Calculations on Ba7SrPb2Te10 (Amm2) with r2SCAN yield a hole effective mass (harmonic mean over directions) of 0.476 m_0.